{"formula": "RhMnB2", "sg": "Amm2, No. 38", "xc": "r²SCAN", "magnetic moment [μB/atom]": 0.76}
{"formula": "Zr9Li2C6O6", "sg": "C2/m, No. 12", "xc": "r²SCAN", "magnetic moment [μB/atom]": 0.00}